First-principles data

We ran PET-OMat-S (machine-learned potential) on Ti4CuC2Sb [P-6m2] (remark: doubtful: the cell is unstable against strain in DFT) and found that its bulk elastic modulus is 132 GPa. We ran DFT (PBEsol) on the Pd-In-Sn compound PdInSn [Cmmm, orthorhombic] and found that its bulk elastic modulus is 80 GPa. When the Hf-Rh-Au compound HfRhAu2 [P4/mmm, tetragonal] is calculated with DFT (PBEsol), the bulk elastic modulus is 200 GPa. We ran DFT (PBEsol) on the Ti-Rh-Al-Sn compound Ti3RhAl3Sn2 [P-62m, hexagonal] and found that its bulk elastic modulus is 113 GPa. When the V-Cu-Al compound VCuAl2 [P4/mmm, tetragonal] is calculated with DFT (PBEsol), the bulk elastic modulus is 144 GPa. When the magnesium zirconium selenide MgZrSe2 [P63/mmc, hexagonal] is calculated with SevenNet-l3i5 (machine-learned potential), the bulk elastic modulus is 81 GPa. When HgCdSSe [R3m, rhombohedral] is calculated with DFT (LDA), the bulk elastic modulus is 60 GPa. When Mg2RhAl2In [C2/m] is calculated with PET-MAD-S 1.6 (machine-learned potential), the bulk elastic modulus is 84 GPa. We ran rVV10 on the titanium tin selenide TiSn2Se6 [R-3, rhombohedral] and found that its bulk elastic modulus is 38 GPa. We ran DFT (PBEsol) on ordered Na0.5Li1.5O [Pn-3m, cubic] and found that its bulk elastic modulus is 71 GPa. When HfSi [Fm-3m] is calculated with DFT (PBEsol), the bulk elastic modulus is 128 GPa. When Li2ReCl6 [R-3] is calculated with HSE06+D3(BJ), the bulk elastic modulus is 20 GPa. We ran DFT (PBEsol) on Li2In2S3Se [C2] and found that its bulk elastic modulus is 38 GPa. When Ca4GaSb [P4/mmm] is calculated with PET-MAD-S 1.6 (machine-learned potential), the bulk elastic modulus is 32 GPa. When Ta3As [Pm-3n] is calculated with HSEsol, the bulk elastic modulus is 217 GPa. When SiGe3S8 [I-42m] is calculated with MACE-MPA-0+D3(BJ) (machine-learned potential), the bulk elastic modulus is 21 GPa.